Within MACE-MPA-0 (machine-learned potential), rhombohedral LiBiO₃ [R3̄c] is found to have an average volume per atom of 12.5 Å³/atom. monoclinic IrPtGeSi [P2₁/m] (-4.5% uniaxial strain along [010]) was studied in DFT (PBEsol), where its maximum distance from Pt to its first-shell neighbors equals 2.830 Å and its mean transverse normal strain equals 1.502 %. Within PBE+D3(BJ), W2S3Te [Pmc21] is found to have a maximum distance from S to its first-shell neighbors of 2.422 Å. Within DFT (PBE), Mn5Ag3Al5 [R3m] is found to have an average volume per atom of 15.2 Å³/atom. trigonal ScIn₄GaN₆ [P3m1] was studied in DFT (PBE), where its calculated band gap equals 0.47 eV. Within PET-OMat-S (machine-learned potential), La2VRuO6 [P4/mmm] (remark: not the ground state; without LO-TO splitting) is found to have a highest-frequency Γ mode without LO–TO splitting of 710 cm-1. Within DFT (PBE), tetragonal MoWO₅ [I4mm] is found to have an average volume per atom of 18.0 Å³/atom. trigonal PtSnNb₂Se₈ [P3m1] was studied in PET-OMat-S (machine-learned potential) (remark: doubtful: it includes the strain energy of another functional's geometry), where its formation enthalpy equals -0.54 eV atom⁻¹. Within DFT (PBEsol), MgCd2S3 [P3m1] is found to have a crystal density of 3.977 g cm⁻³, a mean NN distance of 2.484 Å, an a-axis lattice constant of 4.086 Å, a c of 9.974 Å and a mean bond length between the Cd site and its 4 nearest neighbours of 2.519 Å. trigonal InGaSe₂ [P3m1] was studied in HSE06@PBE, where its calculated Eg^dir equals 1.094 eV. orthorhombic CaZn₂Cu₃ [Cmmm] (-1.5% uniaxial strain along [100]) was studied in revPBE (remark: doubtful: the k-mesh, or the interpolation on it, may be too coarse), where its density of electronic states g(E) within roughly 0.2 eV on either side of the Fermi level equals 0.465 states/eV per atom. trigonal MgZnO₂ [P3̄m1] (+2.4% uniaxial strain along [11-20]) was studied in DFT (PBEsol), where its orientationally averaged effective hole mass (harmonic average) equals 1.178 m0, its ΔE vs. the undeformed cell equals 3.944 meV/atom and its uniaxial stress σ (positive in tension) equals 5.439 GPa.